[DFT-PBEsol] ordered Hf0.4Zr0.6C (R-3m), -1% uniaxial strain parallel to [1-100]: average lateral strain = 0.215 %
[DFT-PBEsol] PbCdS2O6 (Pm), +3% uniaxial strain parallel to [001]: average lateral strain = -0.861 %
[DFT-PBE] Sr3CrN3 (P6_3/m), +2% uniaxial strain parallel to [0001]: average lateral strain = -0.761 %
[PBE+D3(BJ)] Hg2PI (R3m), +1.2% uniaxial strain parallel to [11-20]: average lateral strain = -0.442 %
[rev-vdW-DF2] Mo4SeTe7 (P3m1), +1% uniaxial strain along [1-100]: average lateral strain = -0.264 %
[DFT-PBEsol] Fe6PtNi (P4/mmm), -1.5% uniaxial strain parallel to [110]: average lateral strain = 0.639 %
[DFT-PBEsol] SnSi4Ge5 (R3m), -1.6% uniaxial strain along [0001]: average lateral strain = 0.331 %
[DFT-PBE] 8H-ZnS, +0.75% uniaxial strain parallel to [0001]: average lateral strain = -0.172 %